Simulation summary

Task: estimate the hybrid DFT (HSE06) result for a copper-for-boron substitution in cubic boron nitride (charge -1, 1 unpaired electron) (remark: rough, as its electronic state depends on the k-points).
Answer: shortest Cu–N distance around Cu (×2) 1.80 angstrom and distance from Cu to each of its 3rd to 4th closest N neighbors 1.80 angstrom